With r2SCAN+U+rVV10, we obtain for TiV2Cl6 [P-31m] (remark: the magnetic order is undecided) a net spin moment of 0.4 μB/atom.
With Meep, on r2SCAN with the gap of HSE06, we obtain for IrNiFe2TaTi3As4 [Cm, #8] a WGP ER (λ = 365 nm) of 52.1 dB and a transmittance of the wire-grid polariser at a wavelength of 365 nm of 59 %.
Calculations on Pr3Ge2Br [P-3m1] with r2SCAN+rVV10 yield a volume of 29 Å³ per atom.
Calculations on ZrHI3 [Ima2, #46] with rev-vdW-DF2 yield a calculated band gap Eg of 1.9 eV.
Calculations on Co3Ta [P6_3/mmc, #194] (double counting: fixed, bands: r2scan, kelvin: 600) with r2SCAN+DMFT at 600 K with a fixed double counting, paramagnetic, with an assumed rate for phonons (remark: with mostly assumed scattering) yield an electrical resistivity at 600 K from dynamical mean-field theory of 38 μΩ-cm and a DMFT Seebeck coefficient at 600 K of 16 uV/K.
With DFT-r2SCAN, we obtain for the (112) Ni5CoSi2 surface [P4/mmm, #123] a workfunction of 4.9 eV.
Calculations on Mo2C8O2NCl2F2 [Amm2, #38] with DFT-r2SCAN yield a photon-energy span of the optically clear window above the lowest-lying plasmon mode of 0.47 eV, a spectral bandwidth of optical hyperbolicity of 2.16 eV, a metric chroma (C*) of 35, a lightness index L* of 62, a red–green coordinate a* of 4 and a CIE b* of 35.
Calculations on ScMgS2 [R-3m, #166] with DFT-r2SCAN yield a crystal density of 3.13 g/cm³, an E_compound − E_competing phases of 91 meV atom⁻¹, an E_coh of 4.72 eV atom⁻¹ and an electronic density of states at the Fermi level N(EF) of 0.42 per eV per atom.